crystal, space group, case, theory, remark, result
Nb-doped MoSe2 (10^20.7 cm⁻³) grown at 1100 °C with an anion share of 0.72, -, -, HSE06 defect energies in mass action, "in holes, at the solubility limit", log10 of the doping limit per cm³ 20.94
monteponite (CdO), -, (100) surface, DFT (PBE), -, work function 4.84 eV
tetragonal PbSiO4, I4_1/amd, -, r²SCAN+rVV10, -, density 7.20 g/cm³; energy above competing phases 116 meV/atom; cohesive energy 5.15 eV/atom
Ruddlesden–Popper Cs2SnI2Cl2, I4/mmm, -, vdW-DF-cx, -, density 4.05 g/cm³; energy above competing phases -7 meV/atom
monoclinic Li3NbO4, P2/c, -, "r²SCAN+U, scaled to measurement", -, energy of Mn⁴⁺'s ²E line from r2SCAN+U 1.75 eV
tetragonal NaCuSe, P4/nmm, -, DFT (PBE), -, density 4.74 g/cm³; energy above competing phases 43 meV/atom; cohesive energy 3.00 eV/atom; states at Fermi level 0.00 per eV per atom
tetragonal YBi3(AsO4)4, P-4, -, DFT (r2SCAN), -, electronic permittivity by r2SCAN 4.64
tetragonal ZrPd, P4/nmm, -, DFT (PBEsol), -, net moment 0.00 μB/atom